Calculated properties

a-HfO₂ with a surface OH coverage of 6.7 per nm², reaction O-H* + Mo(NMe2)4 → O-Mo(NMe2)3* + HNMe2 (Mo(NMe2)4 = tetrakis(dimethylamido)molybdenum), 1.19 nm² periodic slab model
functional: ωB97M-V//r2SCAN+rVV10
remark: r2SCAN+rVV10 missed its lab check on barriers; a spin crossing wasn't calculated; a structure isn't fully relaxed; its electronic state is in doubt; one patch of a glass that a learned potential made; the path was followed in a higher electronic state
barrier height measured from the adsorbed state: 0.27 eV

bare TiN(100), reaction Ru(EtCp)(NC4H4) → Ru(NC4H4)* + EtCp* (Ru(EtCp)(NC4H4) = (ethylcyclopentadienyl)(pyrrolyl)ruthenium), 1.16 nm² cell
functional: optB88-vdW//r2SCAN+rVV10
remark: not checked against measurements
adsorbed-product state energy with respect to the isolated reactants: -1.65 eV